First-principles data

gaseous PtOBr2 (name: dibromooxoplatinum) was studied in binary-encounter-Bethe (BEB) theory on G0W0 levels//ωB97X-D3(BJ) (remark: not checked against measurements; a ground state's spin is unsure), where its total electron ionization (EI) cross-section maximum equals 15.4 Å² and its electron energy at the peak of the ionisation cross section equals 71 eV.
Within r²SCAN+rVV10, the reaction Zn-O + HF → Zn-F + H-O of one molecule with one Zn-O bond in glassy ZnSnO<sub>3</sub> (at one 2.09 Å bond picked as typical, with the attacked Zn bonded to 5 O, and the leaving O to 2 Sn and 1 Zn at angles of 97° and 122° to the bond, before the molecule comes) (remark: a learned potential made the glass) is found to have a Bader charge on the attacked Zn atom of 1.33 e and a Bader charge q(O) of the leaving atom of -1.27 e.
Within r²SCAN+rVV10, one H2O molecule in glassy Nb<sub>2</sub>O<sub>5</sub> (at one cell's bottleneck, centred 2.38 Å from the nearest atom of the undisturbed glass, closest contact H to O 1.65 Å, at the transition state) (remark: a learned potential made the glass; bonds of the glass change; for the intact gas, which may also react with the glass; a lower path may be missing) is found to have a harmonic vibrational frequency of the guest's 7th highest mode with the glass atoms frozen of 240 cm^-1 and a harmonic vibrational frequency of the guest's 8th highest mode with the glass atoms frozen of 210 cm^-1.
Within HISS, Ta on Hf's site next to interstitial H in monoclinic HfO2 in P21/c (net spin 0 μB at charge +2 and 1 μB at charge +1, in a metastable form at charge +1) (remark: one charge is never the lowest (negative U); the pair isn't bound at some charges; the host also self-traps holes; such values missed their lab check) is found to have a vertical emission energy for radiative hole capture at charge state +1 of 3.89 eV and a vertical optical transition energy for hole ionization at q = +2 of 5.83 eV.
The hydrogen-tin pair (H<sub>i</sub>–Sn<sub>C</sub>) in diamond (C) (charge +1, nearly C3v symmetry, local vibrational mode: the highest of 2, mainly a stretch of C-H) was studied in DFT (r2SCAN), where its deuterium isotopic shift Δν in the harmonic approximation (D substituted for the defect H) equals -886.5 cm^-1, its harmonic H/D frequency ratio with the defect's H replaced by D equals 1.364 and its ¹²C→¹³C isotope shift of the harmonic frequency for one C atom 1.03 Å from the defect's H equals -8.5 cm^-1.
The reaction SiH3CH3(g) → SiH2CH3* + H* (dissociative adsorption) at the two atoms of one dimer (bare Ge and bare Ge) on bare Ge<sub>0.875</sub>Sn<sub>0.125</sub>(001)-2×1 surface, epitaxially strained to germanium (−1.9%) (2.56 nm² cell) was studied in RPBE//r²SCAN+rVV10 (remark: not checked against measurements; one random arrangement of the alloy), where its adsorption energy of the reactant before it reacts (negative values mean binding) equals 0.18 eV and its product energy referenced to the separated reactants equals -0.63 eV.
Within LAK on r²SCAN geometries, an In atom (bonded to 6 O; 3.90 Å from the defect) at an O vacancy holding one H (charge +1; as H on metal; the missing O was bonded to 4 In; nearest metals In at 1.9 Å, In at 2.3 Å, In at 2.6 Å, In at 2.8 Å and In at 3.3 Å) in amorphous In-Ga oxide (In:Ga = 3:1) (remark: such values missed their lab check, which had only other elements; a learned potential made the glass) is found to have a quadrupole coupling constant C_Q of ¹¹⁵In of -294 MHz.
The nitrogen-aluminum pair (N<sub>O</sub>–Al<sub>Y</sub>) in cubic Y<sub>2</sub>O<sub>3</sub> in Ia-3, No. 206 (charge 0, spin 1/2, on the Y site with 6 O at a mean 2.28 Å, about C1 symmetry, nucleus: Y with 5 O at 2.17 to 2.36 Å and 1 N at 2.56 Å, 2.56 Å from the atom with the most spin) was studied in r²SCAN on HSE06 geometries (remark: the isotropic part lacks core polarization), where its ⁸⁹Y isotropic hyperfine coupling constant equals -11.7 MHz and its anisotropic ⁸⁹Y hyperfine parameter b (A∥ = a + 2b) equals -4.01 MHz.
cerium-doped In<sub>2</sub>O<sub>3</sub> (Ia-3) containing 9.5×10²⁰ cm⁻³ of substitutional Ce_In (3.12% of that sublattice) (periodic array of neutral dopants, site beside 6 O, at the undoped r2SCAN lattice, site symmetry 2, no spin-orbit coupling) was studied in DFT (r2SCAN) (remark: not checked against measurements; another form is close in energy, and other methods may prefer it; dopant states pin the Fermi level, so the carrier count is an estimate), where its rigid-band Fermi level above the CBM of the pristine host at the same electron density equals 0.798 eV and its density of states at the Fermi energy for a rigid-band model of the pristine host with equal electron density equals 1e+21 per eV per cm³.
Within DFT (r2SCAN), a suspended (0001)-oriented film, 3.02 nm in thickness, of MoP in P-6m2, No. 187 (19 atomic layers, both faces Mo-terminated, with 5.5 F atoms/nm² adsorbed in an ordered layer on the top face, 300 K, current along [11-20], by projection on atomic spheres) is found to have a ballistic conductance projected onto the F adsorbate, normalized to the total of 0.6 %, a G<sub>layer</sub>/G<sub>total</sub> (ballistic, layer 1 from the top, Mo) of 16.5 %, a G<sub>layer</sub>/G<sub>total</sub> (ballistic, layer 2 from the top, P) of 0.4 %, a G<sub>layer</sub>/G<sub>total</sub> (ballistic, layer 3 from the top, Mo) of 10.2 %, a G<sub>layer</sub>/G<sub>total</sub> (ballistic, layer 4 from the top, P) of 0.4 % and a G<sub>layer</sub>/G<sub>total</sub> (ballistic, layer 5 from the top, Mo) of 8.7 %.
Within rev-vdW-DF2, the reaction ZrBr* + H* → Zr* + HBr* on Si-terminated ZrSi2(021) (axes c < a < b) (remark: this method puts whole depositions too far uphill) is found to have a ΔE<sub>rxn</sub> (species adsorbed separately) of 2.61 eV.
the reaction Ru(CO)4* → Ru(CO)3* + CO* on Ru/Si-terminated CsCl-type RuSi(110) precovered with 3.1 N(CH3)2 per nm² (0.97 nm² cell) was studied in RPBE//rev-vdW-DF2 (remark: the surface itself rearranges; the clean surface's value is doubtful), where its TS energy shift, covered minus clean surface, gas-referenced equals 1.20 eV.
Within r²SCAN+rVV10, the reaction SnI2* + F* + HI(g) → SnI3* + HF(g) at a top Sn atom (originally bonded to 6 F) on SnF4(001) (1.65 nm² cell) (remark: not checked against measurements; a state may be metastable) is found to have a reaction energy of ligand uptake of 0.16 eV.
C on O's site in hexagonal La2O3 in P-3m1 (charge 0, spin 1, on the O site with 6 La at a mean 2.73 Å, about C2h symmetry, nucleus: O with 4 La at 2.34 to 2.44 Å, 5.08 Å from the atom with the most spin, mean of 2 alike) was studied in hybrid DFT (HSE06), where its oxygen-17 hyperfine interaction tensor eigenvalue closest to zero equals -0.75 MHz, its ¹⁷O A-tensor eigenvalue of intermediate magnitude equals -0.79 MHz, its principal component of A(¹⁷O) with the largest absolute value equals -2.36 MHz and its core-polarization contribution to the ¹⁷O isotropic hyperfine coupling constant equals 0.39 MHz.
Within DFT (r2SCAN), the zirconium-gallium pair (Zr<sub>Si</sub>–Ga<sub>Si</sub>) in low quartz (SiO<sub>2</sub>) (net spin 2 μB at charge +1 and 1 μB at charge 0, in a metastable form at charge 0) (remark: it has rearranged away from the named sites; the same atoms are lower as another defect; one charge would lose its carrier to a band; such energies were too low in their lab check) is found to have a vertical emission energy for recombination of a conduction band electron with the defect in charge state +1 of 4.31 eV and a vertical optical transition energy for hole ionization at q = +1 of 2.30 eV.
Within r²SCAN+rVV10, the etch step (*N)2(*NH)Si(SH) + HF(g) + H2O(g) → (*N)2(*NH)SiF + H2O(g) + H2S(g) (HF replacing SH, with H2O as the proton's relay) on β-Si3N4(0001) with 6.0 NH2 and 6.0 NH per nm² (1.50 nm² cell) (remark: not checked against measurements) is found to have an energy change on co-adsorbing the two unreacted molecules (negative means bound) of -1.48 eV.